Computed values

When Sn on Ga's site next to a vacancy of Ga in InGaZnO4 (space group P2/m) (Ga and Zn ordered in rows, charge -2) is calculated with DFT-r2SCAN (remark: such values missed their lab check), the ΔE$_{B}$(O 1s) relative to the perfect crystal (initial state, mean of 2 atoms 3.7 Å from the defect centre) is -1.01 eV.